Simulation summary

| compound | case | theory | unit-cell parameter a [angstrom] | b-axis length [angstrom] | average distance from each atom to its closest neighbor [angstrom] | thickness d from the bottommost to the topmost atom [angstrom] | I–neighbour distance averaged over the 3 closest atoms [angstrom] |
|---|---|---|---|---|---|---|---|
| YCI | 2D form | PBE | 3.906 | 7.308 | 2.259 | 6.963 | 3.152 |